Computed values

Crystal	Space group	System	Method	Remark	Result
CuN3C3H4Cl	P-1	neutral C interstitial, 24-atom cell	r²SCAN+D3(BJ)	doubtful: differences from other cells or methods may come from unequal k-meshes, smearings or other settings	maximum local spin moment 0.368 μB
ZrS3	P21/m, No. 11	Fe_S (site 1 of 3), 4.17% Fe doping	r²SCAN+rVV10	-	total spin magnetic moment of the cell 2 μB; maximum local spin moment 2.583 μB
In7AlP7As	Pm	neutral P vacancy (site 6 of 7), 32-atom cell, from the pure elements	MACE-MPA-0 (machine-learned potential)	-	energy of formation 1.98 eV
TaNbW4	P-1	-	LDA	-	heat of formation -0.09 eV/atom
Cs2Ga2As2O (110)	C2/m, No. 12	7.6 Å thick film	PBEsol	-	surface energy σ 0.35 J/m2
Ca2HfPt7P3	F222, No. 22	Co_Pt (site 2 of 4), 1 in every 14 substituted	HSE06	-	substitutional energy 1.82 eV
CaYPt4In2 (11-20)	P-6m2, No. 187	6.8 Å thick film	PBEsol	-	WF 3.95 eV
FrAgF5	C2/m	neutral Cu interstitial, 28-atom cell, from the pure elements	PBEsol	doubtful	energy of formation -1.52 eV
CuAgHgSiS4	I-4	-	r²SCAN	-	density ρ 5.300 g/cm3; average nearest-neighbour interatomic distance 2.267 Å; a-axis lattice constant 5.576 Å; c-axis lattice parameter 10.65 Å; mean separation ⟨d⟩ between silver and its 4 closest neighbors 2.529 Å; mean separation ⟨d⟩ between copper and its 4 closest neighbors 2.294 Å
Zn3Mo2O9	P21/m, No. 11	Ir_Zn (site 2 of 3), 1 in every 6 substituted	PBEsol	doubtful	calculated widest band gap in the vicinity of the Fermi level 0.793 eV
Hf4TiSe10	P-3m1	neutral Se vacancy (site 5 of 5), 45-atom cell	rVV10	-	density of states within about 0.4 eV of the Fermi energy 0.343 states/eV per atom
Ag7Sn3	C2/m, No. 12	-	r²SCAN	-	a-axis lattice constant 15.59 Å; unit-cell parameter b 4.193 Å; c-axis lattice parameter 6.068 Å; density ρ 9.501 g/cm3; average nearest-neighbour interatomic distance 2.959 Å; cell angle beta (conventional cell) 101.7 deg
zircon-type GdVO4	-	Zr_Gd, 1 in every 6 substituted	vdW-DF2	doubtful: it includes the strain energy of another functional's geometry	substitutional energy 1.60 eV
ScHf3Zn8	P3m1, No. 156	V_Hf^{0} (next to 4 Hf and 12 Zn), 36-site supercell	HSE06	-	density of states within about 0.4 eV of the Fermi energy 0.623 states/eV per atom
MnPd10 (001)	C2/m, No. 12	17.7 Å thick film	PET-OMat-S (machine-learned potential)	-	surface energy σ 1.60 J/m2
K4LiAg3Ti2S8	P1, No. 1	-	HSE06	-	median optical transition energy E_med 5.929 eV
CuGePSe	R3m, No. 160	P_Se^{0}, 28-site supercell	r²SCAN	-	average outward displacement of the defect's nearest neighbors -0.138 Å; maximum change in position of a host atom 0.172 Å
LaSbP2 (010)	Cm, No. 8	11.9 Å thick film	r²SCAN	-	ionization potential 4.45 eV
LaCu2GaGe	P4/nmm, No. 129	-	r²SCAN+SOC	-	density of states within about 0.4 eV of the Fermi energy 0.404 states/eV per atom
Y5NiPb3	P63/mcm, No. 193	V_Pb^{0}, 36-atom supercell, referenced to the pure elements	r²SCAN	-	energy of formation 3.02 eV
La3Co	Pnma	-	AM05	-	density of states within about 0.4 eV of the Fermi energy 1.164 states/eV per atom
TiMo2	P-3m1, No. 164	-	r²SCAN	-	a-axis lattice constant 4.406 Å; c-axis lattice parameter 2.803 Å; density ρ 8.447 g/cm3; average nearest-neighbour interatomic distance 2.693 Å; shortest interatomic distance 2.675 Å
fluorite-type PtSn2	Fm-3m	Ga substituting for Pt, 1 in 8	r²SCAN	doubtful	density of states within about 0.4 eV of the Fermi energy 0.404 states/eV per atom
Ga2AlP2As	Pmm2	neutral Al vacancy (next to 2 As and 2 P), 24-atom cell	HSE06	-	calculated widest band gap in the vicinity of the Fermi level 1.457 eV; calculated HOMO-LUMO energy gap ΔEHL 0.000 eV